Compound & Symmetry & Case & Theory & Theoretical minimum direct energy gap [eV] \\
\hline
HfLi$_{8}$O$_{6}$ & R$\bar{3}$ & biaxial ε$_{∥}$ = +1.6%, (0001) plane & HSE06@PBE & 7.177 \\